Calculated properties

Formula  Space group  Functional  Remark  Energy of mixing ΔE_mix (reference states: PbHfO3 and PbZrO3, both in space group P4mm) [meV/atom]
Pb4Hf3ZrO12  I4mm  SevenNet-0 (machine-learned potential)  doubtful: the cell and its end members may not have kept one structure  0.714
tetragonal Pb2HfZrO6  P4mm  PBE  doubtful: it includes the strain energy of another functional's geometry  1.441